First-principles data

crystal, symmetry, system, method, remark, result
a-SiO₂ slab with 4.1 surface OH per nm², -, "MoCl5 adsorbed on a full inhibitor layer of (dimethylamino)trimethylsilane (bound by SiMe3(NMe2) + H* → SiC3H9* + C2H7N; 2.8 per nm²), less one molecule per cell,, 1.45 nm² cell, gas at 10 Pa", transition-state theory on HSE06-D3(BJ)//r²SCAN+rVV10, not checked against measurements; one patch of a glass that a learned potential made; the slab has a lower form; with estimated vibrations, "base-10 logarithm of the equilibrium fractional coverage of the intact adsorbate at 400 °C, without reactions -7.5"
reduced-density amorphous InGaZnO₄ (ρ = 5.53 g cm⁻³), -, "Ga atom (bonded to 4 O; 3.02 Å from the defect) at interstitial H (charge +1; as a hydroxyl; nearest metals In at 2.6 Å, In at 2.6 Å, Zn at 2.8 Å, Ga at 3.0 Å and Ga at 3.0 Å)", HSE06 on r²SCAN geometries, such values missed their lab check; a learned potential made the glass, C_Q(⁷¹Ga) 19.6 MHz
monoclinic HfO2, P21/c, "interstitial Co, net spin 1 μB at charge +2 and 2 μB at charge +1", r2SCAN meta-GGA, a lower electronic state was found; the host also self-traps holes; such values missed their lab check, 0 K emission peak width (FWHM) for capture of a VBM hole by the +1 charge state 0.56 eV
w-AlN, -, "pair made of aluminum-site germanium and the hydrogen interstitial, in its lowest form at each charge", HSE06 hybrid DFT, not checked against measurements, "defect relaxation volume for q = 0 3.8 Å³; dE_f/dε for biaxial strain in the (001) plane, tension positive, q = 0 -8 meV/%; dE_f/dε for uniaxial stress ∥ [100] (ε > 0 in tension, q = 0, min. over orientations) -5 meV/%; dE_f/dε for uniaxial stress ∥ [100] (ε > 0 in tension, q = 0, max. over orientations) -2 meV/%"
"Si(111), with one H on each top Si atom", -, "etch step (*Si)SiH2(OH) + H2O(g) → *SiH + SiH2(OH)2(g) (H2O breaking the last Si-Si back bond), 1.15 nm² cell", r²SCAN+rVV10, "its k-points omit Γ, so the gap may be too wide", pre-reaction highest occupied energy level of the slab with respect to vacuum -5.25 eV; vacuum-referenced lowest unoccupied eigenvalue of the slab prior to the step -3.82 eV; highest occupied energy level of the slab relative to vacuum after the reaction step and removal of any gaseous product -5.05 eV
elementary step AlHCl* + * → AlCl* + H* on Mo(110), -, -, RPBE//rev-vdW-DF2, -, barrier height from the adsorbed reactant to the transition state 0.18 eV
clean Ru(0001), -, "ordered monolayer of the thiol C11H22S (R-SH → RS* + ½ H2, R = undec-10-enyl)", r²SCAN+rVV10 on rev-vdW-DF2 geometries, "not checked against measurements; a small difference, which magnifies errors", "incremental reaction energy per added molecule (3.97 → 4.54 nm⁻², negative if exothermic) -3.1 eV; incremental reaction energy per added molecule (4.54 → 5.29 nm⁻², negative if exothermic) -2.4 eV"
bare β-Si3N4(0001), -, "band of the umbrella of CH3 bonded to C (mixed with the wag of CH2 bonded to C and N; 6 modes per cell) at the reacting site after the step Hf(NEtMe)4 → Hf(NEtMe)3* + NEtMe*, 1.5 nm² cell", r²SCAN+rVV10, the product may have lower forms, contribution of the assigned motion to the band 56 %
ZnTe, F-43m, Na on Zn's site, r²SCAN+rVV10 with HSE06 band edges, this method missed its lab check, "maximum stable charge state, q_max 0.00 e; lowest charge state that is stable -1 e"
"hydroxylated m-ZrO₂(1̄11), bridging OH coverage 4.5 nm⁻²", -, "reaction [C2H5O]* + Ru(EtCp)2 → EtCp* + [C2H5O]Ru(EtCp) (Ru(EtCp)2 = bis(ethylcyclopentadienyl)ruthenium) at a full inhibitor layer of ethanol (bound by EtOH + OH* → C2H5O* + H2O; 4.5 per nm²), less one molecule per cell,, 1.33 nm² cell", rev-vdW-DF2//r²SCAN+rVV10, not checked against measurements; the separated products may be too high, ΔEr for non-interacting reactants going to non-interacting products 2.95 eV